First-principles data

crystal & symmetry & case & method & share of U f at the bottom of a free layer's empty states [%] \\
\hline
UTaO5F & No. 2 & orbitals: F O Ta U & r²SCAN+rVV10 & 85 \\